Simulation summary

compound & symmetry & case & method & remark & atomic volume [Å3/atom] \\
\hline
orthorhombic NiCu$_6$ intermetallic & Fmmm & - & EAM (force field) & doubtful: it relaxed to a cell whose proportions differ from the given one's by over 8% & 12.3 \\
trigonal Pt$_2$In$_3$ intermetallic & P$\bar{3}$m1 & - & PET-OMat-S (machine-learned potential) & - & 20.8 \\
tetragonal indium gallium aluminum arsenide In$_2$GaAlAs$_4$ & I$\bar{4}$2m & - & MACE-MPA-0 (machine-learned potential) & - & 26.6 \\
monoclinic Cd1 Pb2 S2 Se1 & C2/m & - & HSE06 & - & 25.5 \\
CuGe2As3 & Cc & at 0.5 GPa & SOGGA & - & 21.4 \\
tetragonal MgAu$_5$Zn$_2$ intermetallic & I4/mmm & - & PET-MAD-S 1.6 (machine-learned potential) & - & 16.6 \\
Sn2GePb & I-42d & - & LDA & - & 32.4 \\
orthorhombic rubidium niobium hydride RbNbH$_6$ & Pmmm & 2.5 GPa & r2SCAN+D3(BJ) & - & 10.5 \\